Formula & System & Theory & Remark & Result \\
\hline
methylated amorphous SiO2 with 2.8 Si-CH3/nm² and 1.4 OH/nm² (model of SiOCH) & reaction [C2H3O2]* + Ru(EtCp)(NC4H4) → EtCp* + [C2H3O2]Ru(NC4H4) (Ru(EtCp)(NC4H4) = (ethylcyclopentadienyl)(pyrrolyl)ruthenium) at a full inhibitor layer of acetic acid (bound by AcOH + OH* → C2H3O2* + H2O; 0.7 per nm²), in-plane cell area 1.45 nm², pressure of the gas 10 Pa & transition-state theory on optB88-vdW//r2SCAN+rVV10 & not checked against measurements; a higher saddle may lie on the way; from a constrained structure, not a true saddle; one patch of a glass that a learned potential made; the constraint may raise the top; the slab may have a lower form; with estimated vibrations & common logarithm of the forward reaction rate coefficient (per second, from the adsorbed state) at 250 °C -23.3 \\
a-Al2O3 with an OH site density of 7.2 sites/nm² & reaction SiPh(OMe)3 → SiPh(OMe)2* + OMe* (SiPh(OMe)3 = trimethoxy(phenyl)silane), in-plane cell area 2.22 nm², pressure of the gas 10 Pa & transition-state theory on HSE06-D3(BJ)//r2SCAN+rVV10 & r2SCAN+rVV10 missed its lab check on sticking probabilities; one patch of a glass that a learned potential made; the slab has a lower form; with estimated vibrations & common logarithm of the forward reaction rate coefficient (per second, from the adsorbed state) at 250 °C 1.4 \\
a-HfO2 with an OH site density of 6.7 sites/nm² & reaction O-[C3H9Si]* + HfCp2Cl2 → O-Hf(C5H5)2Cl* + [C3H9Si]Cl (HfCp2Cl2 = dichlorobis(cyclopentadienyl)hafnium) at a full inhibitor layer of (dimethylamino)trimethylsilane (bound by SiMe3(NMe2) + H* → SiC3H9* + C2H7N; 2.5 per nm²), less one molecule per cell,, in-plane cell area 1.19 nm², pressure of the gas 10 Pa & transition-state theory on rev-vdW-DF2//r2SCAN+rVV10 & not checked against measurements; one patch of a glass that a learned potential made; with estimated vibrations & common logarithm of the forward reaction rate coefficient (per second, from the adsorbed state) at 250 °C -13.4 \\
amorphous Si3N4 with 4.3 NH2 and 4.3 NH per nm² & reaction Ru(dmbd)(CO)3 → RuC9H10O3(NH2)* (in which the surface's Si-N bond parts, with what it took from the surface in brackets; Ru(dmbd)(CO)3 = tricarbonyl(2,3-dimethylbutadiene)ruthenium) at a full inhibitor layer of acetylacetone (enol) (bound by Hacac + NH2* → C5H7O2* + NH3; 3.4 per nm²), less one molecule per cell,, 1.16 nm² cell, gas at 10 Pa & transition-state theory on optB88-vdW//r2SCAN+rVV10 & not checked against measurements; its edge-sharing tetrahedra may be unusually reactive; one patch of a glass that a learned potential made; the slab has a lower form; with estimated vibrations & common logarithm of the forward reaction rate coefficient (per second, from the adsorbed state) at 250 °C -6.3 \\
Mo (110), bare & reaction SiMe3Cl → C3H8ClSi* + H* (by C-H scission; SiMe3Cl = chlorotrimethylsilane), in-plane cell area 1.12 nm², pressure of the gas 10 Pa & transition-state theory on rev-vdW-DF2//r2SCAN+rVV10 & this method missed its lab check on sticking probabilities; with estimated vibrations & common logarithm of the forward reaction rate coefficient (per second, from the adsorbed state) at 250 °C 7.9 \\
W (110), bare & reaction MoCl5 → MoCl4* + Cl* at a full inhibitor layer of methanesulfonic acid (bound by MeSO3H → CH3SO3* + ½ H2; 6.1 per nm²), in-plane cell area 1.48 nm², pressure of the gas 10 Pa & transition-state theory on optB88-vdW//r2SCAN+rVV10 & not checked against measurements; each molecule is taken to wait as the bound ion; from a constrained structure, not a true saddle; the adsorbed precursor is ionized, so this holds only at about one per cell; with estimated vibrations & common logarithm of the forward reaction rate coefficient (per second, from the adsorbed state) at 400 °C -23.3 \\
Si(100)-(2×1), with one H on each dimer atom & reaction Si-H* + HfCl4 → Si-HfCl3* + HCl, 1.18 nm² cell, gas at 10 Pa & transition-state theory on rev-vdW-DF2//r2SCAN+rVV10 & this method missed its lab check on sticking probabilities; with estimated vibrations & common logarithm of the forward reaction rate coefficient (per second, from the adsorbed state) at 250 °C -3.6 \\
Ru (0001), bare & reaction Ru(tmm)(CO)3 → Ru(tmm)(CO)3* (between the inhibitors; Ru(tmm)(CO)3 = tricarbonyl(trimethylenemethane)ruthenium) at a full inhibitor layer of butylamine (bound by BuNH2 → C4H10N* + ½ H2; 2.5 per nm²), in-plane cell area 1.57 nm², pressure of the gas 10 Pa & transition-state theory on optB88-vdW//r2SCAN+rVV10 & not checked against measurements; from a constrained structure, not a true saddle; the inhibitors move aside, over an unknown barrier; the top may be a constrained point on the way into the layer; with estimated vibrations & common logarithm of the forward reaction rate coefficient (per second, from the adsorbed state) at 250 °C 1.0 \\
Cu (111), bare & reaction CoCp2 → Co(C5H5)* + C5H5* (CoCp2 = bis(cyclopentadienyl)cobalt), in-plane cell area 0.88 nm², pressure of the gas 10 Pa & transition-state theory on rev-vdW-DF2//r2SCAN+rVV10 & this method missed its lab check on sticking probabilities; a higher saddle may lie on the way; an unconfirmed saddle; with estimated vibrations & common logarithm of the forward reaction rate coefficient (per second, from the adsorbed state) at 250 °C -3.3 \\
bare TiN(100) slab & reaction Mo(NtBu)2(NMe2)2 → Mo(NtBu)2(NMe2)* + NMe2* (Mo(NtBu)2(NMe2)2 = bis(tert-butylimido)bis(dimethylamido)molybdenum) at a full inhibitor layer of butanal (bound by butanal → C4H7O* + ½ H2; 5.6 per nm²), less one molecule per cell,, in-plane cell area 1.78 nm², pressure of the gas 10 Pa & transition-state theory on rev-vdW-DF2//r2SCAN+rVV10 & not checked against measurements; an unconfirmed saddle; with estimated vibrations & common logarithm of the forward reaction rate coefficient (per second, from the adsorbed state) at 250 °C -14.8 \\